Q: What does binary-encounter-Bethe (BEB) theory on G0W0 levels//ωB97X-D3(BJ) give for gaseous Cu(OEt) (name: ethoxocopper) (remark: not checked against measurements)?
A: The total electron ionization cross section at 10 eV is 0.236 Å², the total electron ionization cross section at 12 eV is 0.760 Å², the total electron ionization cross section at 15 eV is 1.94 Å², the total electron ionization cross section at 20 eV is 4.29 Å², the total electron ionization cross section at 30 eV is 7.70 Å² and the total electron ionization cross section at 50 eV is 10.9 Å².

Task: estimate the r²SCAN result for tetragonal SiO₂ (silicon dioxide) (#92) (α-cristobalite, uniaxial tension along [110], other stresses relaxed) (remark: the structure may change to another form before the highest stress; past the first instability in r2SCAN).
Answer: lateral strain normal to both the tensile axis and [001] at 37.5% elongation -5.2 %, lateral strain normal to both the tensile axis and [001] at 40% elongation -5.6 %, lateral strain normal to both the tensile axis and [001] at 42.5% elongation -6.1 %, lateral strain normal to both the tensile axis and [001] at 45% elongation -6.5 %, lateral strain normal to both the tensile axis and [001] at 47.5% elongation -6.8 % and lateral strain normal to both the tensile axis and [001] at 50% elongation -7.1 %

Q: What does r²SCAN+rVV10 give for an F atom (bonded to Si of the surface; F-surface Si 1.63 Å) of reacted SF6 (split into F4S (with no bond to the surface) and 2 × F (on Si)) on Si₀.₅Ge₀.₅(100) with all dimers as OH–Si–Ge–H, alternating in orientation along the row (adsorption density 0.82 nm⁻²) (remark: one random arrangement of the alloy; other products may be lower)?
A: The Δz above the uppermost heavy atom of the adsorbate-free surface is 0.2 Å.

Task: estimate the rev-vdW-DF2 result for the reaction CHCHCHC* + O* → CCHCHC* + OH* on Rh(100) (remark: this method missed its lab check).
Answer: activation energy Ea (reference: reactants adsorbed separately) 0.85 eV

Q: What does r²SCAN+rVV10 give for (Na, Ta) co-substituted perovskite SrTiO₃ (1 Na on Sr sites and 1 Ta on Ti sites per 8 formula units) (quasi-random site occupation (one cell), zero-stress geometry) (remark: not checked against measurements)?
A: The energy of formation from the perovskites, 0.875 SrTiO₃ + 0.125 NaTaO₃ is 42.2 meV per formula unit.

Q: What does HSE06 band edges on the r²SCAN+rVV10 line-up give for a slab of Pca2_1 Hf₀.₅Zr₀.₅O₂(111) in contact on both sides with the (111) surface of short-circuited rhodium electrodes (6 cation planes thick, ordered alloy, fcc Rh strained to fit the film, abrupt single-domain model, polarization counted from cubic fluorite, with 1 O removed for each outermost cation at its top interface, polarized away from the top interface) (remark: this method missed its lab check)?
A: The electron injection barrier at the electrode from which the polarization points away is 2.07 eV, the EC − EF at the interface that the polarisation points towards is 2.53 eV, the hole Schottky barrier height with polarization pointing away from the interface is 3.67 eV and the Schottky barrier for holes ΦBp (P toward the contact) is 3.22 eV.

Task: estimate the RPBE//rev-vdW-DF2 result for the reaction Mo(PhEt)2* → Mo(PhEt)* + PhEt* on Mo(321) precovered with 0.6 PhEt per nm² (1.67 nm² cell, PhEt: ethylbenzene) (remark: an adsorbate's ring lies on the surface, and has nearly left its metal).
Answer: forward activation barrier from the adsorbed reactant 0.51 eV

Task: estimate the HSE06 + transition-state theory with a kT/h prefactor result for HfO₂/Si(001) interface with a nearby oxygen vacancy (2.7 Å into the amorphous HfO2 from interface 1, the upper (001) face of Si against HfO2, total charge +1, reaction: H in the O vacancy → the vacancy + H on a nearby anion) (remark: one path at one site in one model; not checked against measurements).
Answer: log10 of the zero-point-energy-corrected forward reaction frequency in Hz (s⁻¹) at 125 °C -20.5, log10 of the zero-point-energy-corrected forward reaction frequency in Hz (s⁻¹) at 400 °C -6.6, common logarithm of the zero-point-corrected back-reaction rate in s⁻¹ at 125 °C 3.0 and common logarithm of the zero-point-corrected back-reaction rate in s⁻¹ at 400 °C 7.3

Task: estimate the transition-state theory on RPBE with r²SCAN+rVV10's prefactor result for a single molybdenum adatom on platinum (111) subjected to 3% in-plane biaxial compression (remark: not checked against measurements; functionals disagree on its spin; only a scale, as the barrier is under 3 kT).
Answer: rate constant k_hop(250 °C) per path, easiest direction 1.3e+11 s⁻¹ and rate constant k_hop(400 °C) per path, easiest direction 2.5e+11 s⁻¹

Task: estimate the PBEsol result for wurtzite AlN with O on 6.25% of the anion sites and compensating vacancies on 2.08% of the cation sites ((0001) film at -1% biaxial strain, Al47N45O3 cell, lowest unconstrained path found for polarization reversal in 48 formula units) (remark: not checked against measurements).
Answer: ferroelectric switching energy barrier 85.9 meV per formula unit

Task: estimate the DD-r²SCAN result for the vacancy-In pair (V_{O}–In_{Zn}) in wurtzite zinc(II) oxide (#186) (total magnetic moment 1 μB for q = +2 and 0 μB for q = +1) (remark: one charge is never the lowest (negative U); the pair isn't bound at some charges; such values missed their lab check).
Answer: energy released on relaxing charge state +2 from the equilibrium geometry of charge state +1 to its own 0.94 eV, Huang-Rhys parameter for charge state +2, from the relaxed geometry of charge state +1 52, accepting-mode phonon energy ħΩ for charge state +2, along the +2/+1 configuration coordinate 15 meV, energy released on relaxing charge state +1 from the equilibrium geometry of charge state +2 to its own 1.01 eV, Huang-Rhys parameter for charge state +1, from the relaxed geometry of charge state +2 46 and accepting-mode phonon energy ħΩ for charge state +1, along the +2/+1 configuration coordinate 19 meV

Q: What does PBEsol on HSE06 geometries give for a W interstitial defect in α-aluminium oxide (#167) (charge +2, spin 1, about S6 symmetry, nucleus: Al with 6 O at 1.78 to 2.18 Å, 2.31 Å from the atom with the most spin, mean of 2 alike) (remark: the isotropic part lacks core polarization)?
A: The isotropic hyperfine parameter a for ²⁷Al is -20.0 MHz and the ²⁷Al anisotropic hyperfine constant b (A∥ = a + 2b) is 0.48 MHz.